An O atom (bonded to 1 Ga and 3 Zn; 3.63 Å from the defect) at an O vacancy (charge 0; the missing O was bonded to 4 Zn; nearest metals Zn at 1.6 Å, Zn at 1.8 Å, Zn at 1.9 Å, Zn at 2.6 Å and Ga at 3.5 Å) in amorphous In-Ga-Zn oxide (In:Ga:Zn = 1:3:6) was studied in HSE06 on r²SCAN geometries (remark: such values missed their lab check; a learned potential made the glass), where its C_Q(¹⁷O) equals 1.52 MHz.

Within r²SCAN+rVV10, I-covered Ge(100) at 6.3 I atoms/nm², starting from the clean p(2×2) buckled-dimer surface (1.28 nm² surface cell) (remark: this method missed its lab check on level shifts) is found to have an E_v of the slab's upper half relative to E_vac of -5.54 eV and a LUMO energy of the top half of the slab with respect to the vacuum level of -4.41 eV.